Relaxed structures from a DFT study of a Si dangling bond (backed by three O) near the interface of SiO2 on Si0.5Ge0.5(001) strained to Si

They can include metastable forms and reference structures, such as a clean host or a free molecule. Learned potentials proposed many of the starting structures, and made any amorphous part.

A reaction's end (ClGe44H7O70Si89), relaxed in r2SCAN:
211
Lattice="10.8886 0 0 0 10.8886 0 0.5626 0.159 30.5215" pbc="T T T"
O 2.867 8.162 0.134
O 8.379 2.677 0.241
Si 4.405 4.15 0.637
Si 1.694 7.09 0.589
Si 3.939 9.322 0.627
Si 1.334 1.243 0.704
Si 7.511 7.359 0.748
Si 9.155 9.114 0.73
Si 7.283 1.552 0.754
Si 9.452 3.788 0.83
Si 2.8 5.395 1.866
Ge 5.627 8.229 1.937
Si 8.318 5.503 1.987
Ge 0.144 8.239 1.964
Si 2.819 10.881 2.007
Ge 5.729 2.805 2.053
Si 8.281 10.826 2.103
Ge 0.101 2.626 2.168
Ge 4.207 6.766 3.303
Ge 4.225 1.393 3.361
Si 1.531 4.079 3.388
Ge 9.715 6.796 3.425
Si 1.493 9.559 3.432
Si 7.028 4.168 3.472
Si 6.884 9.556 3.476
Ge 9.615 1.266 3.557
Si 2.879 8.178 4.741
Si 2.889 2.768 4.787
Ge 0.172 5.396 4.846
Ge 5.557 5.437 4.83
Si 8.308 8.196 4.792
Si 8.322 2.768 4.856
Ge 0.144 10.813 4.928
Ge 5.537 10.899 4.869
Ge 1.549 1.386 6.224
Ge 6.964 1.398 6.248
Si 4.195 4.087 6.236
Ge 1.57 6.817 6.212
Ge 6.974 6.829 6.222
Si 4.157 9.513 6.217
Si 9.666 4.07 6.258
Si 9.612 9.487 6.272
Si 2.869 5.425 7.642
Si 8.3 5.411 7.619
Ge 0.149 8.169 7.641
Ge 5.576 8.216 7.634
Si 2.839 10.855 7.626
Si 8.289 10.868 7.645
Ge 0.161 2.745 7.667
Ge 5.583 2.774 7.658
Ge 4.179 1.358 9.017
Ge 9.648 6.768 9.033
Si 1.509 9.53 9.047
Ge 9.634 1.351 9.067
Si 1.547 4.085 9.056
Si 6.983 4.098 9.06
Ge 4.203 6.811 9.061
Si 6.947 9.552 9.054
Si 2.885 2.746 10.448
Si 8.297 8.171 10.396
Si 8.303 2.757 10.473
Ge 5.601 5.42 10.474
Ge 11.031 5.384 10.457
Si 2.852 8.211 10.452
Ge 11.022 10.844 10.479
Ge 5.55 10.893 10.452
Ge 1.536 6.783 11.848
Si 9.592 9.482 11.819
Ge 1.558 1.361 11.857
Ge 6.912 1.405 11.877
Si 4.218 4.073 11.87
Si 9.66 4.068 11.888
Ge 7.004 6.817 11.872
Si 4.166 9.572 11.86
Ge 10.951 8.116 13.213
Ge 5.58 8.244 13.205
Si 8.216 10.806 13.177
Ge 11.066 2.73 13.27
Si 2.905 5.414 13.257
Si 8.337 5.417 13.291
Si 2.86 10.889 13.326
Ge 5.558 2.795 13.376
Ge 9.601 1.247 14.508
Ge 4.264 6.846 14.631
Si 1.45 9.444 14.556
Si 1.587 4.08 14.66
Si 7.016 4.148 14.748
Si 6.908 9.541 14.674
Ge 4.168 1.396 14.826
Ge 9.637 6.778 14.768
Si 10.93 10.719 15.868
Si 8.369 2.655 15.97
Si 2.79 8.162 15.966
Ge 11.121 5.382 16.106
Ge 5.812 5.705 16.131
Si 8.257 8.236 16.084
Si 3.022 2.999 16.221
Ge 5.609 10.884 16.183
O 1.079 0.88 16.581
Si 10.076 3.597 17.255
Si 7.308 1.163 17.426
Si 4.229 4.599 17.374
Si 1.823 6.581 17.407
Si 3.962 9.598 17.354
Si 9.431 9.75 17.373
Si 0.808 1.996 17.726
O 2.299 2.654 17.711
Ge 6.936 7.183 17.778
O 3.064 5.635 17.919
O 8.408 10.929 17.919
H 3.049 10.549 18.048
H 9.647 3.983 18.611
O 6.802 2.005 18.73
O 5.003 3.967 18.664
O 1.114 7.215 18.73
O 9.991 8.956 18.698
Si 5.317 8.543 18.882
O 0.364 1.208 19.064
Si 6.325 3.401 19.397
O 7.544 4.478 19.416
O 9.597 6.395 19.436
Si 10.627 7.66 19.449
Si 8.016 6.026 19.652
O 5.912 9.841 19.715
O 4.742 7.514 20.035
Si 10.991 1.173 20.655
O 5.892 3.107 20.911
O 9.408 1.125 21.027
O 10.981 8.101 20.959
O 0.739 2.53 21.238
O 7.777 6.325 21.248
Si 5.695 10.371 21.235
O 0.777 10.683 21.195
O 4.735 0.773 21.357
O 3.315 2.929 21.555
Si 4.58 7.649 21.646
Si 4.785 2.33 21.786
O 1.659 4.96 21.827
O 7.134 10.777 21.797
Si 10.988 9.403 21.928
O 3.053 7.272 22.025
Si 1.843 3.351 22.061
O 4.978 9.166 22.062
Si 8.648 0.247 22.171
O 9.451 9.738 22.315
O 5.531 6.625 22.447
Si 7.039 6.104 22.682
Si 2.358 6.044 22.807
O 7.048 4.55 23.162
O 0.939 9.013 23.248
O 5.264 2.543 23.32
O 8.589 1.101 23.528
O 1.57 2.971 23.614
O 3.505 5.218 23.601
O 7.683 6.983 23.883
O 1.347 6.566 23.951
H 1.218 0.139 24.076
O 11.252 0.578 24.071
H 0.603 1.517 24.081
Si 6.246 3.535 24.151
H 2.042 3.413 24.332
Si 0.693 7.959 24.441
O 10.029 7.708 24.69
Si 8.069 1.254 25.035
O 7.194 2.618 25.076
Si 3.941 5.146 25.147
O 5.381 4.44 25.179
Si 8.594 7.228 25.198
O 7.192 10.824 25.435
O 2.788 4.212 25.816
O 4.019 6.61 25.809
O 1.346 8.489 25.811
Cl 3.039 10.927 25.942
O 9.307 1.469 26.049
O 8.737 5.831 26.024
O 8.018 8.399 26.169
O 5.494 8.803 26.197
Si 6.916 9.565 26.422
O 0.776 2.72 26.643
Si 4.568 7.673 26.902
Si 2.123 9.375 26.902
Si 10.178 2.257 27.144
Si 2.052 3.59 27.118
O 9.396 3.639 27.51
Si 8.988 5.212 27.502
O 3.285 8.44 27.545
O 3.125 2.662 27.883
O 5.311 4.164 27.924
O 6.93 10.175 27.93
O 5.407 6.837 28.013
O 1.112 9.962 28.005
O 1.631 4.823 28.062
O 5.393 1.463 28.247
O 10.191 6.07 28.205
O 7.618 5.377 28.337
O 10.399 1.208 28.37
Si 4.592 2.836 28.532
Si 6.034 5.46 28.599
Si 6.171 0.244 28.993
Si 0.594 5.561 29.052
Si 11.061 10.778 29.052
O 9.955 9.762 29.674
O 1.416 6.75 29.778
H 7.764 7.289 29.841
O 5.109 10.227 29.82
O 7.257 0.933 29.966
O 4.47 3.129 30.121
O 10.934 4.484 30.116
O 5.762 5.402 30.204
O 1.032 0.324 30.343
H 2.467 2.335 30.258

A reaction's end (ClGe44H7O70Si89), relaxed in r2SCAN:
211
Lattice="10.8886 0 0 0 10.8886 0 0.5626 0.159 30.5215" pbc="T T T"
O 2.854 8.163 0.122
O 8.39 2.665 0.248
Si 1.668 7.109 0.592
Si 3.937 9.313 0.623
Si 1.319 1.216 0.699
Si 4.382 4.232 0.654
Si 7.285 1.55 0.767
Si 9.461 3.78 0.832
Si 7.501 7.354 0.778
Si 9.114 9.13 0.779
Si 2.782 5.437 1.901
Ge 5.719 2.835 2.029
Si 8.328 5.497 1.998
Ge 5.617 8.231 1.956
Ge 0.132 8.26 1.975
Si 2.818 10.874 2.004
Ge 0.113 2.623 2.17
Si 8.266 10.845 2.153
Ge 4.226 1.405 3.348
Ge 4.204 6.783 3.334
Si 1.532 4.083 3.401
Ge 9.72 6.8 3.435
Si 1.499 9.562 3.445
Si 7.032 4.164 3.475
Si 6.872 9.558 3.502
Ge 9.63 1.276 3.578
Si 2.897 2.772 4.793
Ge 5.567 5.439 4.839
Si 2.882 8.19 4.768
Si 8.311 8.198 4.805
Ge 5.53 0.026 4.879
Si 8.33 2.775 4.869
Ge 0.176 5.401 4.861
Ge 0.157 10.818 4.944
Ge 1.563 1.391 6.238
Si 4.207 4.087 6.245
Ge 1.578 6.818 6.228
Ge 6.983 6.828 6.236
Si 4.162 9.527 6.237
Ge 6.974 1.4 6.258
Si 9.672 4.076 6.274
Si 9.623 9.488 6.284
Si 8.311 5.416 7.638
Ge 5.589 8.223 7.645
Si 2.85 10.864 7.649
Ge 0.174 2.751 7.679
Ge 5.599 2.78 7.67
Si 2.885 5.426 7.654
Ge 0.162 8.174 7.657
Si 8.303 10.871 7.656
Ge 4.2 1.364 9.032
Ge 9.665 6.77 9.049
Ge 9.652 1.351 9.08
Si 1.566 4.086 9.069
Si 6.999 4.1 9.078
Ge 4.22 6.814 9.073
Si 1.526 9.532 9.065
Si 6.966 9.553 9.067
Si 8.318 8.174 10.41
Si 2.91 2.752 10.463
Si 8.326 2.759 10.488
Ge 5.62 5.426 10.49
Ge 11.053 5.386 10.47
Si 2.873 8.212 10.471
Ge 11.042 10.847 10.497
Ge 5.572 10.897 10.463
Si 9.618 9.478 11.836
Ge 1.588 1.361 11.869
Ge 6.937 1.405 11.891
Si 4.242 4.078 11.888
Si 9.688 4.068 11.903
Ge 1.56 6.78 11.867
Ge 7.03 6.819 11.887
Si 4.194 9.575 11.874
Ge 10.977 8.111 13.235
Ge 5.614 8.251 13.221
Si 8.245 10.805 13.189
Ge 11.102 2.732 13.283
Si 2.931 5.415 13.281
Si 8.368 5.42 13.306
Si 2.89 10.891 13.34
Ge 5.589 2.8 13.389
Ge 9.642 1.24 14.51
Ge 4.295 6.855 14.643
Si 1.485 9.438 14.569
Si 1.618 4.076 14.688
Si 6.952 9.538 14.694
Ge 4.202 1.401 14.837
Si 7.054 4.147 14.761
Ge 9.668 6.768 14.798
Si 10.966 10.713 15.879
Si 8.427 2.656 15.97
Si 2.826 8.168 15.988
Ge 11.153 5.372 16.143
Ge 5.848 5.712 16.134
Si 8.299 8.235 16.119
Si 3.053 2.989 16.247
Ge 5.654 10.895 16.186
O 1.115 0.889 16.571
Si 10.118 3.575 17.299
Si 7.367 1.167 17.415
Si 4.263 4.607 17.373
Si 1.857 6.586 17.432
Si 4.005 9.621 17.357
Si 9.484 9.748 17.409
O 2.341 2.631 17.741
Si 0.855 1.96 17.76
Ge 6.963 7.184 17.804
O 3.098 5.635 17.932
O 8.452 10.929 17.932
H 3.092 10.573 18.05
H 9.658 3.969 18.643
O 6.879 2.04 18.701
O 5.066 3.995 18.65
O 1.156 7.219 18.762
O 10.046 8.977 18.754
Si 5.335 8.552 18.891
O 0.442 1.093 19.071
Si 6.379 3.417 19.384
O 7.587 4.506 19.478
O 9.638 6.429 19.506
Si 10.686 7.678 19.501
Si 8.052 6.06 19.697
O 5.962 9.809 19.765
O 4.67 7.534 20.002
Si 10.991 1.14 20.649
O 9.39 1.044 20.947
O 5.91 3.056 20.864
O 11.093 8.118 21.012
O 0.687 2.534 21.181
O 7.792 6.401 21.283
Si 5.688 10.337 21.278
O 4.727 0.738 21.364
O 3.301 2.89 21.441
O 0.787 10.728 21.367
Si 4.526 7.616 21.617
Si 4.773 2.317 21.727
O 1.644 4.882 21.831
O 7.107 10.773 21.888
Si 1.841 3.269 22.029
O 3.002 7.24 22.018
Si 11.007 9.392 22.005
Si 8.652 0.206 22.136
O 4.959 9.117 22.076
O 9.439 9.686 22.283
O 5.467 6.537 22.351
Si 6.986 6.105 22.669
Si 2.323 5.989 22.79
O 7.085 4.546 23.11
O 5.249 2.622 23.233
O 0.843 9.071 23.435
O 8.786 1.051 23.498
O 1.621 2.752 23.544
O 3.469 5.194 23.607
O 1.25 6.521 23.869
O 7.46 6.979 23.952
Si 6.263 3.537 24.09
H 2.162 3.092 24.264
O 9.855 7.601 24.507
Si 0.537 7.829 24.458
O 7.234 2.571 24.947
H 1.814 10.372 24.907
Si 8.156 1.24 24.969
O 5.419 4.449 25.136
Si 3.959 5.13 25.137
Si 8.472 7.186 25.198
O 7.344 10.775 25.368
Cl 4.487 1.048 25.499
H 3.345 0.423 25.774
O 2.831 4.209 25.849
O 4.03 6.623 25.751
O 2.07 10.493 25.831
O 9.385 1.489 25.986
O 8.69 5.8 26.025
O 1.046 8.138 25.958
O 5.492 8.842 26.146
O 7.998 8.371 26.207
Si 6.922 9.587 26.392
O 0.769 2.76 26.669
Si 4.532 7.726 26.827
Si 1.843 9.223 26.852
Si 10.181 2.268 27.146
Si 2.056 3.616 27.133
O 3.222 8.54 27.365
O 9.339 3.617 27.524
Si 8.934 5.197 27.513
O 3.08 2.665 27.939
O 5.234 4.217 27.935
O 6.898 10.252 27.876
O 5.333 6.9 27.986
O 1.623 4.87 28.05
O 1.008 9.824 28.084
O 10.142 6.045 28.221
O 10.388 1.18 28.343
O 7.551 5.402 28.323
O 5.395 1.539 28.402
Si 4.543 2.889 28.582
Si 5.965 5.523 28.586
Si 6.174 0.26 29.015
Si 0.569 5.565 29.052
Si 10.999 10.749 29.075
O 9.858 9.794 29.724
O 1.376 6.762 29.791
O 5.13 10.196 29.815
H 7.77 7.295 29.865
O 7.299 0.871 29.999
O 10.942 4.467 30.112
H 2.459 2.284 30.24
O 4.378 3.239 30.156
O 5.712 5.484 30.197
O 0.991 0.306 30.349

A reaction's end (ClGe44H7O70Si89), relaxed in HSE06:
211
Lattice="10.8886 0 0 0 10.8886 0 0.5626 0.159 30.5215" pbc="T T T"
O 2.867 8.16 0.15
O 8.38 2.673 0.277
Si 1.695 7.091 0.607
Si 3.938 9.32 0.64
Si 1.326 1.228 0.721
Si 4.409 4.165 0.665
Si 7.284 1.549 0.778
Si 7.514 7.35 0.794
Si 9.143 9.11 0.776
Si 9.454 3.784 0.855
Si 2.808 5.41 1.892
Si 8.322 5.494 2.02
Ge 0.144 8.236 1.986
Ge 5.626 8.231 1.957
Si 2.807 10.863 2.023
Ge 5.723 2.8 2.071
Si 8.278 10.828 2.134
Ge 0.121 2.635 2.184
Ge 4.212 6.772 3.326
Ge 4.217 1.384 3.371
Si 1.544 4.087 3.408
Ge 9.72 6.792 3.447
Si 7.029 4.16 3.491
Si 1.496 9.548 3.456
Si 6.883 9.556 3.498
Ge 9.629 1.269 3.568
Si 2.894 2.767 4.8
Ge 5.563 5.436 4.844
Si 2.884 8.176 4.763
Si 8.311 8.195 4.803
Si 8.331 2.766 4.867
Ge 0.181 5.395 4.865
Ge 0.149 10.811 4.943
Ge 5.534 10.899 4.883
Ge 1.557 1.384 6.235
Si 4.201 4.084 6.246
Ge 1.579 6.813 6.229
Ge 6.983 6.825 6.233
Si 4.161 9.512 6.232
Ge 6.972 1.393 6.256
Si 9.672 4.067 6.269
Si 9.615 9.485 6.282
Si 8.31 5.407 7.626
Ge 0.156 8.169 7.647
Ge 5.585 8.214 7.641
Si 2.847 10.853 7.636
Ge 0.168 2.743 7.675
Ge 5.594 2.774 7.663
Si 2.879 5.419 7.653
Si 8.296 10.864 7.652
Ge 4.191 1.357 9.02
Ge 9.658 6.765 9.037
Ge 9.642 1.347 9.072
Si 1.558 4.08 9.061
Si 6.996 4.095 9.064
Ge 4.214 6.809 9.067
Si 1.519 9.527 9.051
Si 6.958 9.548 9.059
Si 2.897 2.744 10.449
Si 8.308 8.169 10.396
Si 8.313 2.754 10.475
Ge 5.615 5.418 10.474
Ge 11.044 5.382 10.458
Si 2.862 8.21 10.454
Ge 11.034 10.841 10.479
Ge 5.563 10.892 10.452
Ge 1.552 6.779 11.85
Si 9.605 9.478 11.815
Ge 1.573 1.354 11.854
Ge 6.925 1.401 11.88
Si 4.232 4.07 11.864
Si 9.672 4.064 11.883
Ge 7.018 6.814 11.87
Si 4.177 9.572 11.856
Ge 10.967 8.117 13.209
Ge 5.594 8.245 13.196
Si 8.233 10.798 13.172
Ge 11.079 2.725 13.26
Si 2.924 5.408 13.252
Si 8.352 5.412 13.283
Si 2.875 10.885 13.322
Ge 5.568 2.794 13.37
Ge 9.621 1.24 14.5
Si 1.604 4.071 14.645
Ge 4.279 6.847 14.62
Si 1.469 9.443 14.554
Si 7.032 4.143 14.734
Si 6.928 9.534 14.666
Ge 4.181 1.393 14.82
Ge 9.654 6.774 14.756
Si 10.946 10.713 15.864
Si 8.387 2.653 15.951
Si 2.809 8.16 15.959
Ge 11.142 5.377 16.08
Ge 5.832 5.704 16.11
Si 8.274 8.226 16.072
Si 3.024 2.989 16.213
Ge 5.633 10.884 16.165
O 1.085 0.865 16.596
Si 10.09 3.598 17.231
Si 4.241 4.594 17.343
Si 3.995 9.594 17.337
Si 7.333 1.161 17.409
Si 1.84 6.571 17.388
Si 9.446 9.739 17.36
Si 0.814 1.994 17.724
O 2.303 2.649 17.699
Ge 6.971 7.158 17.766
O 3.08 5.627 17.893
O 8.43 10.925 17.894
H 3.089 10.54 18.044
O 5.04 3.965 18.613
H 9.65 4.007 18.576
O 6.833 2.011 18.709
O 1.116 7.194 18.703
O 10.007 8.942 18.681
Si 5.363 8.538 18.847
O 0.353 1.217 19.066
Si 6.341 3.4 19.372
O 7.564 4.472 19.428
Si 10.654 7.662 19.444
O 9.612 6.411 19.489
Si 8.034 6.019 19.674
O 5.982 9.836 19.667
O 4.774 7.514 19.987
Si 10.946 1.225 20.648
O 5.858 3.103 20.867
O 11.074 8.141 20.93
O 9.356 1.156 21.002
O 4.685 0.775 21.23
O 0.682 2.586 21.212
Si 5.673 10.393 21.157
O 7.771 6.306 21.265
O 0.728 10.767 21.266
O 3.272 2.938 21.51
Si 4.55 7.647 21.591
Si 4.735 2.321 21.712
O 7.063 10.854 21.814
O 3.028 7.192 21.88
Si 10.957 9.427 21.897
O 1.607 4.923 21.964
O 4.933 9.19 21.952
Si 8.611 0.226 22.111
Si 1.809 3.312 22.099
O 9.377 9.693 22.14
O 5.52 6.672 22.42
Si 6.998 6.098 22.681
Si 2.357 6.069 22.828
O 6.956 4.54 23.139
O 5.233 2.474 23.245
O 0.805 9.155 23.305
O 8.74 0.926 23.551
O 1.591 2.754 23.593
O 3.514 5.287 23.642
H 3.188 9.422 23.694
O 1.356 6.686 23.927
O 7.627 6.94 23.915
Si 6.199 3.463 24.091
O 3.543 8.697 24.211
H 1.987 3.198 24.348
Si 0.64 8.024 24.453
H 4.383 9.024 24.542
O 9.978 7.683 24.628
O 7.22 2.541 24.93
Si 8.111 1.198 25.003
O 5.317 4.275 25.173
Si 3.933 5.09 25.175
Si 8.573 7.202 25.2
O 7.214 10.795 25.448
O 2.729 4.202 25.809
O 4.114 6.493 25.925
O 1.157 8.545 25.883
O 9.339 1.462 26.017
O 8.744 5.819 26.038
Cl 2.836 0.146 26.052
O 8.01 8.376 26.183
O 5.492 8.793 26.231
Si 6.924 9.551 26.452
O 0.757 2.725 26.71
Si 4.559 7.654 26.945
Si 2.047 9.375 26.927
Si 2.041 3.598 27.14
Si 10.158 2.246 27.16
O 9.345 3.614 27.516
Si 8.978 5.2 27.515
O 3.24 8.427 27.489
O 3.141 2.695 27.892
O 6.913 10.191 27.943
O 5.318 4.202 27.96
O 1.637 4.828 28.092
O 5.402 6.893 28.109
O 1.094 9.912 28.11
O 10.191 6.039 28.217
O 5.399 1.496 28.291
O 7.613 5.409 28.346
O 10.353 1.166 28.361
Si 4.595 2.872 28.556
Si 6.036 5.495 28.642
Si 6.165 0.26 29.017
Si 0.591 5.553 29.076
Si 11.018 10.763 29.093
O 9.909 9.757 29.72
O 1.408 6.738 29.811
O 5.106 10.239 29.842
H 7.791 7.275 29.885
O 7.258 0.928 29.993
O 4.446 3.171 30.14
O 10.926 4.482 30.138
O 5.79 5.407 30.247
H 2.505 2.264 30.254
O 0.949 0.353 30.392

A reaction's end (ClGe44H7O70Si89), relaxed in HSE06:
211
Lattice="10.8886 0 0 0 10.8886 0 0.5626 0.159 30.5215" pbc="T T T"
O 2.856 8.137 0.159
O 8.36 2.645 0.297
Si 4.38 4.132 0.634
Si 1.687 7.059 0.603
Si 3.931 9.293 0.647
Si 1.299 1.2 0.72
Si 7.268 1.519 0.802
Si 7.488 7.32 0.8
Si 9.114 9.082 0.785
Si 9.415 3.765 0.889
Si 2.798 5.382 1.887
Si 8.285 5.472 2.043
Ge 0.125 8.203 1.975
Ge 5.609 8.207 1.97
Si 2.792 10.844 2.018
Ge 5.69 2.776 2.061
Ge 0.101 2.611 2.188
Si 8.263 10.8 2.153
Ge 4.192 6.747 3.329
Ge 4.194 1.364 3.373
Si 1.529 4.065 3.405
Si 1.475 9.524 3.445
Si 6.988 4.136 3.496
Ge 9.699 6.773 3.451
Si 6.863 9.533 3.51
Ge 9.613 1.248 3.578
Si 2.875 2.749 4.802
Si 2.863 8.158 4.758
Si 8.295 8.177 4.811
Si 8.306 2.748 4.866
Ge 0.164 5.376 4.862
Ge 5.538 5.418 4.854
Ge 0.136 10.788 4.943
Ge 5.513 10.883 4.886
Ge 1.538 1.367 6.235
Ge 1.559 6.798 6.227
Ge 6.963 6.808 6.236
Si 4.138 9.495 6.231
Ge 6.951 1.378 6.258
Si 4.176 4.068 6.252
Si 9.65 4.052 6.264
Si 9.597 9.47 6.285
Si 8.293 5.394 7.626
Ge 5.566 8.202 7.641
Ge 11.027 8.156 7.647
Si 2.829 10.84 7.636
Ge 0.147 2.73 7.671
Ge 5.575 2.763 7.663
Si 2.859 5.408 7.654
Si 8.279 10.852 7.652
Ge 4.171 1.348 9.019
Ge 9.639 6.755 9.036
Ge 9.623 1.338 9.071
Si 1.536 4.069 9.059
Si 6.976 4.086 9.063
Ge 4.194 6.798 9.066
Si 1.5 9.517 9.05
Si 6.939 9.538 9.058
Si 2.879 2.738 10.446
Si 8.292 8.163 10.394
Ge 5.547 10.887 10.449
Si 8.296 2.749 10.472
Ge 5.598 5.411 10.474
Ge 11.027 5.377 10.455
Si 2.845 8.204 10.451
Ge 11.016 10.834 10.478
Ge 1.534 6.775 11.845
Si 9.586 9.474 11.815
Si 4.158 9.57 11.85
Ge 1.555 1.351 11.852
Ge 6.907 1.399 11.877
Si 4.214 4.064 11.863
Si 9.653 4.063 11.877
Ge 7.001 6.812 11.867
Si 2.909 5.409 13.246
Ge 10.953 8.115 13.206
Ge 5.578 8.249 13.188
Si 8.214 10.799 13.169
Ge 11.06 2.726 13.252
Si 8.337 5.412 13.279
Si 2.861 10.884 13.317
Ge 5.553 2.791 13.372
Ge 9.6 1.248 14.493
Si 1.456 9.444 14.549
Si 1.585 4.074 14.635
Ge 4.265 6.852 14.609
Si 7.016 4.148 14.732
Si 6.903 9.542 14.664
Ge 4.166 1.387 14.821
Ge 9.634 6.777 14.752
Si 10.934 10.723 15.848
Si 8.368 2.658 15.951
Si 2.804 8.167 15.954
Ge 11.127 5.381 16.072
Ge 5.822 5.723 16.099
Si 8.255 8.238 16.061
Si 3.01 2.995 16.196
Ge 5.611 10.881 16.181
O 1.079 0.873 16.576
Si 10.08 3.601 17.222
Si 4.232 4.602 17.317
Si 9.432 9.754 17.339
Si 7.315 1.17 17.414
Si 1.834 6.574 17.37
Si 3.977 9.585 17.363
Si 0.806 2 17.706
O 2.294 2.657 17.685
Ge 6.953 7.183 17.763
O 3.073 5.631 17.88
O 8.416 10.933 17.888
H 3.06 10.535 18.049
O 5.035 3.963 18.575
H 9.653 4.003 18.573
O 10.004 8.951 18.647
O 6.827 2.019 18.719
O 1.121 7.207 18.685
Si 5.359 8.553 18.89
O 11.229 1.22 19.043
Si 6.336 3.424 19.354
O 7.564 4.491 19.381
Si 10.654 7.677 19.413
O 9.618 6.422 19.453
Si 8.038 6.033 19.64
O 5.964 9.868 19.688
O 4.827 7.534 20.066
Si 10.953 1.288 20.629
O 5.845 3.188 20.854
O 11.077 8.177 20.889
O 9.368 1.263 21.009
O 0.724 2.666 21.121
O 4.682 0.854 21.178
O 7.783 6.318 21.229
Si 5.665 10.466 21.168
O 0.701 10.822 21.27
O 3.277 2.999 21.569
Si 4.748 2.383 21.716
Si 4.639 7.717 21.671
Si 10.91 9.463 21.849
O 7.051 10.988 21.781
O 1.621 5.036 21.933
O 3.123 7.298 22.029
O 4.981 9.264 22.017
O 9.32 9.734 22.014
Si 8.606 0.293 22.072
Si 1.796 3.417 22.069
O 5.629 6.779 22.531
Si 7.104 6.15 22.695
Si 2.397 6.116 22.861
O 5.314 2.533 23.223
O 7.034 4.601 23.172
O 0.661 9.161 23.282
O 8.766 0.91 23.548
O 1.497 3.029 23.604
O 3.535 5.272 23.631
Cl 3.042 0.303 23.781
O 7.892 6.979 23.848
H 1.806 2.157 23.878
O 1.436 6.771 23.976
Si 6.261 3.507 24.093
Si 0.722 8.116 24.496
O 7.274 2.565 24.928
Si 8.13 1.197 24.994
O 10.143 7.723 24.981
H 3.08 0.18 25.102
O 5.363 4.309 25.172
Si 3.969 5.115 25.163
Si 8.656 7.214 25.254
O 7.218 10.814 25.458
O 1.501 8.797 25.729
O 4.162 6.582 25.803
O 2.805 4.308 25.923
O 9.377 1.424 25.998
O 8.717 5.799 26.055
O 7.967 8.365 26.172
O 5.459 8.848 26.272
Si 6.91 9.561 26.445
O 2.974 10.767 26.637
O 0.818 2.648 26.663
Si 4.595 7.641 26.933
Si 10.209 2.203 27.13
Si 2.076 3.553 27.119
Si 2.173 9.401 27.055
H 2.991 0.672 27.186
O 9.412 3.576 27.489
Si 9.01 5.153 27.508
O 3.261 8.314 27.578
O 3.179 2.553 27.796
O 5.342 4.133 27.937
O 5.463 6.814 28.035
O 6.956 10.174 27.953
O 1.067 9.816 28.149
O 1.65 4.66 28.203
O 10.244 5.99 28.177
O 10.399 1.127 28.34
O 5.409 1.438 28.302
O 7.656 5.313 28.375
Si 4.607 2.817 28.532
Si 6.069 5.428 28.616
Si 6.186 0.209 29.03
Si 0.601 5.493 29.093
Si 10.999 10.713 29.106
O 9.863 9.74 29.729
O 1.429 6.69 29.796
O 5.114 10.188 29.84
H 7.763 7.243 29.891
O 7.256 0.891 30.018
O 4.39 3.151 30.101
H 2.456 2.228 30.229
O 10.866 4.496 30.181
O 5.775 5.361 30.215
O 0.933 0.3 30.405
